NaLi$_3$Be$_4$Sb$_4$ in I4mm, No. 107 | HSE06 | E$_f$ -0.26 eV atom⁻¹
CoPt$_4$Cu$_7$ in P2/m, No. 10 | HSE06 (remark: doubtful: it includes the strain energy of another functional's geometry) | E$_f$ -0.19 eV atom⁻¹
Hf$_4$Cu$_3$AgGe$_8$ in I$\bar{4}$2m, No. 121 | PBEsol | E$_f$ -0.44 eV atom⁻¹
IrFe$_3$Ru$_5$ in Imm2, No. 44 | HSE06 (remark: doubtful: it includes the strain energy of another functional's geometry) | E$_f$ 0.12 eV atom⁻¹
Ti6C2O in P42/mnm | rMS-RPBEl (remark: doubtful: it includes the strain energy of another functional's geometry) | E$_f$ -1.06 eV atom⁻¹
ThOPo in P4/nmm, No. 129, 2D sheet, 1 ML | rVV10 | E$_f$ -2.48 eV atom⁻¹
FeCoPdNi in P4mm, No. 99 | PET-OMat-S (machine-learned potential) | E$_f$ 0.02 eV atom⁻¹
MoVSe$_2$Te$_2$ in Pm, No. 6 | optB86b-vdW (remark: doubtful: it includes the strain energy of another functional's geometry) | E$_f$ -0.45 eV atom⁻¹
La$_3$GeS$_2$ in Immm, No. 71 | rMS-RPBEl (remark: doubtful: it includes the strain energy of another functional's geometry) | E$_f$ -1.76 eV atom⁻¹
tetragonal bismuthyl chloride, 2D sheet, 1 ML | MACE-MPA-0 (machine-learned potential) (remark: doubtful: it includes the strain energy of another functional's geometry) | E$_f$ -1.42 eV atom⁻¹
ZrAlNb$_2$C$_3$ in Cm, No. 8 | r2SCAN | E$_f$ -0.45 eV atom⁻¹
BaAu2Sn in P63/mmc | HSE06 | E$_f$ -0.57 eV atom⁻¹
LaRhPdP2 in P4/nmm | rVV10 (remark: doubtful: it includes the strain energy of another functional's geometry) | E$_f$ -1.02 eV atom⁻¹
Hf$_2$Zr$_3$SSe$_9$ in Cm, No. 8 | r²SCAN+D3(BJ) | E$_f$ -1.60 eV atom⁻¹
BaCaAg$_2$TeSF$_2$ in Imm2, No. 44 | mBEEF (remark: doubtful: it includes the strain energy of another functional's geometry) | E$_f$ -2.12 eV atom⁻¹
Ta2WMn in Pmma | BEEF-vdW (remark: doubtful: it includes the strain energy of another functional's geometry) | E$_f$ -0.14 eV atom⁻¹
La$_2$Al$_2$PbGe$_3$ in P3m1, No. 156 | LDA | E$_f$ -0.46 eV atom⁻¹
ordered Hg$_{0.25}$Zn$_{0.75}$Te in Pmm2, No. 25 | PBEsol | E$_f$ -0.34 eV atom⁻¹
InAl2B2As5 in Cm | HSE06 | E$_f$ -0.17 eV atom⁻¹
NaSrPb$_3$B$_3$N$_6$ in R$\bar{3}$m, No. 166 | HSE06 | E$_f$ -0.28 eV atom⁻¹
Sc$_3$Pd$_7$ in C2/m, No. 12 | HSE06 (remark: doubtful: it includes the strain energy of another functional's geometry) | E$_f$ -1.08 eV atom⁻¹
Ba$_8$La in I4/mmm, No. 139 | r²SCAN+SOC (remark: doubtful: it includes the strain energy of another functional's geometry) | E$_f$ 0.11 eV atom⁻¹
SrCd$_6$Zn$_2$Ag$_2$ in Amm2, No. 38 | HSE06 | E$_f$ -0.12 eV atom⁻¹
RhSbS$_3$ in P2$_1$/m, No. 11, 2D sheet, 1 ML | rVV10 | E$_f$ -0.37 eV atom⁻¹